tetragonal Hf2ScKO6 in P4/mmm, #123; SevenNet-l3i5 (machine-learned potential) (remark: without LO-TO splitting); highest zone-center phonon frequency: 846 cm⁻¹